Calculated properties

Crystal & Symmetry & Functional & Result \\
\hline
Sc$_{2}$SiTe & R$\bar{3}$m & DFT (r2SCAN) & ħω_p 2.4 eV; v$_{F}$,rms 0.58 ×10⁶ m/s; D(E$_{F}$) including both spins 0.15 per eV per atom; dimensionless electron–phonon coupling (EPC) strength λ 0.11; transport EPC parameter 0.11; phonon energy ħω where cumulative λ$_{tr}$(ω) reaches λ$_{tr}$/2 28 meV \\
GeNb$_{5}$ & Cmmm & DFT (r2SCAN) & plasma frequency along the a axis 3.2 eV; plasma frequency along the b axis 3.5 eV; c-axis plasma frequency 4.4 eV \\
Cd$_{3}$Y & Cmcm & DFT (r2SCAN) & ħω_p 4.7 eV; v$_{F}$,rms 0.67 ×10⁶ m/s; electron–phonon coupling-weighted log-average phonon energy ħω_log 9.7 meV; α²F(ω)/ω-weighted RMS phonon energy 12 meV; EPC constant λ × second moment of the phonon energy ⟨ω²⟩ 48 meV²; phonon energy ħω where cumulative λ(ω) reaches λ/2 9.5 meV \\
Nd$_{2}$Zn$_{17}$ & R$\bar{3}$m & DFT (r2SCAN) & ħω_p 4.3 eV; v$_{F}$,rms 0.75 ×10⁶ m/s; electron–phonon coupling-weighted log-average phonon energy ħω_log 14 meV; α²F(ω)/ω-weighted RMS phonon energy 16 meV; EPC constant λ × second moment of the phonon energy ⟨ω²⟩ 67 meV²; phonon energy ħω where cumulative λ(ω) reaches λ/2 14 meV \\
FeB-type HfSi & Pnma & DFT (r2SCAN) & plasma frequency along the a axis 2.9 eV; plasma frequency along the b axis 3.0 eV; c-axis plasma frequency 2.9 eV \\
Au$_{4}$CaMg$_{2}$ & I4/mmm & DFT (r2SCAN) & ħω_p 5.4 eV; v$_{F}$,rms 0.88 ×10⁶ m/s; electron–phonon coupling-weighted log-average phonon energy ħω_log 9.2 meV; α²F(ω)/ω-weighted RMS phonon energy 14 meV; EPC constant λ × second moment of the phonon energy ⟨ω²⟩ 57 meV²; phonon energy ħω where cumulative λ(ω) reaches λ/2 7.8 meV \\
B$_{3}$Mo & R$\bar{3}$m & DFT (r2SCAN) & ħω_p 3.0 eV; v$_{F}$,rms 0.53 ×10⁶ m/s; electron–phonon coupling-weighted log-average phonon energy ħω_log 48 meV; α²F(ω)/ω-weighted RMS phonon energy 65 meV; EPC constant λ × second moment of the phonon energy ⟨ω²⟩ 1000 meV²; phonon energy ħω where cumulative λ(ω) reaches λ/2 54 meV \\
ThCr2Si2-type Ir$_{2}$Si$_{2}$Tb & - & DFT (r2SCAN) & plasma frequency along the a axis 3.9 eV; c-axis plasma frequency 5.5 eV \\
DyGaPd & Pnma & DFT (r2SCAN) & ħω_p 3.9 eV; v$_{F}$,rms 0.47 ×10⁶ m/s; electron–phonon coupling-weighted log-average phonon energy ħω_log 9.1 meV; α²F(ω)/ω-weighted RMS phonon energy 12 meV; EPC constant λ × second moment of the phonon energy ⟨ω²⟩ 76 meV²; phonon energy ħω where cumulative λ(ω) reaches λ/2 9.4 meV \\
Bi$_{3}$Sr & Pm$\bar{3}$m & PBEsol + spin-orbit coupling & ħω_p 5.2 eV; v$_{F}$,rms 0.78 ×10⁶ m/s; electron–phonon coupling-weighted log-average phonon energy ħω_log 5.5 meV; α²F(ω)/ω-weighted RMS phonon energy 6.4 meV; EPC constant λ × second moment of the phonon energy ⟨ω²⟩ 42 meV²; phonon energy ħω where cumulative λ(ω) reaches λ/2 5.5 meV \\
Ge$_{2}$Hf & Cmcm & PBEsol + spin-orbit coupling & ħω_p 3.4 eV; v$_{F}$,rms 0.51 ×10⁶ m/s; electron–phonon coupling-weighted log-average phonon energy ħω_log 16 meV; α²F(ω)/ω-weighted RMS phonon energy 19 meV; EPC constant λ × second moment of the phonon energy ⟨ω²⟩ 120 meV²; phonon energy ħω where cumulative λ(ω) reaches λ/2 16 meV \\
Ir2Si & Pnma & PBEsol + spin-orbit coupling & ħω_p 2.7 eV; v$_{F}$,rms 0.28 ×10⁶ m/s; D(E$_{F}$) including both spins 0.48 per eV per atom; dimensionless electron–phonon coupling (EPC) strength λ 0.43; transport EPC parameter 0.42; phonon energy ħω where cumulative λ$_{tr}$(ω) reaches λ$_{tr}$/2 14 meV \\